DFT results

* Al3(As4O6)(AsO4)3 (P-43n): r2SCAN meta-GGA cell volume per atom 14.6 Å³ per atom
* rhombohedral LiBi$_{3}$Te$_{2}$ (No. 166): r²SCAN+rVV10 magnetic moment 0.00 μ_B/atom
* SrNd3Ti4O12 (Pm): r2SCAN meta-GGA crystallographic density D$_{x}$ 6.22 g/cc, E$_{hull}$ (compound itself excluded from the hull) -2 meV per atom, density of states at the Fermi level 0.23 per eV per atom
* orthorhombic BaCaMgTe$_{3}$ (No. 63): r2SCAN meta-GGA ΔH$_{f}$ -1.67 eV per atom